With HISS, we obtain for Ga on Si's site next to Pt on Si's site in diamond cubic Si [Fd-3m] (net spin 1 μB at charge 0 and 0 μB at charge -1) (remark: the spin is unsure; such values missed their lab check) a PL band width W(0 K) for electron capture by the 0 state of 0.12 eV and a full width at half maximum of the emission band at 0 K for hole capture at charge -1 of 0.12 eV.